Computed values

PBEsol+D3(BJ) gives trigonal Al4Ga2AsPSb4 in P3m1 ((0001) in-plane biaxial strain of -2.4%) (remark: doubtful: it includes the strain energy of another functional's geometry) an elastic strain energy of 3.638 meV/atom.

PBE gives tetragonal WTiO5 in I4mm a calculated density of 4.160 g/cc, a mean NN distance of 1.861 angstrom, a lattice parameter a of 5.176 angstrom, a c of 9.290 angstrom and an average nearest-neighbor distance at the 5-coordinate Ti site of 1.899 angstrom.

PBE predicts that Y3Sc2InN6 in P2/m (-0.75% uniaxial strain along [100]) has an average volume per atom of 13.4 Å3/atom.

PBEsol predicts that NaCO2 in P21/c (remark: doubtful) has a m_h* (harmonic average over directions) of 5.637 mₑ.

r2SCAN+D3(BJ) gives gamma-indium monoselenide (remark: doubtful: it includes the strain energy of another functional's geometry) a relative energy vs. the P63/mmc polymorph of 0.02 meV/atom.

r2SCAN predicts that Cd3ZnSe2Te2 in Cm (-1% uniaxial strain along [001]) has a m_h* (harmonic average over directions) of 0.226 mₑ, an elastic strain energy of 0.492 meV/atom and a uniaxial stress (tension positive) of -0.462 GPa.

LDA gives K2Zn3N2Te in P6/mmm (at 1.5 GPa) a lattice parameter a of 6.119 angstrom, a c of 5.626 angstrom, a calculated density of 3.914 g/cc, a mean NN distance of 2.249 angstrom, a minimum first-shell distance around Te of 3.533 angstrom and a maximum first-shell bond length around tellurium of 3.533 angstrom.

PBEsol+D3 predicts that a sheet of AgBP2S6 (-0.75% biaxial strain in its plane) (remark: doubtful: it relaxed to a cell whose proportions differ from the given one's by over 8%) has a m_h* (harmonic average over directions) of 0.672 mₑ, an elastic strain energy of 0.902 meV/atom and an average in-plane stress σ_2D (+ tensile, − compressive) of -0.632 N/m.

PBE+D3(BJ) gives 1T-SnSSe a C33 of 31.54 GPa and a C44 of 10.89 GPa.

PBEsol gives Pb2TiBiO6 in Fm-3m (at 4 GPa) an electronic DOS in a window of about ±0.2 eV centered on the Fermi energy of 0.198 states/eV per atom.

PET-OMat-S (machine-learned potential) predicts that rhombohedral Ni2AlCo in R3m has a lowest zone-centre optic mode frequency (negative when imaginary) of 104.0 cm^-1.

MS2 predicts that tetragonal AgCo2Ta in P4/mmm (remark: doubtful: it includes the strain energy of another functional's geometry) has an E_f of 0.13 eV/atom.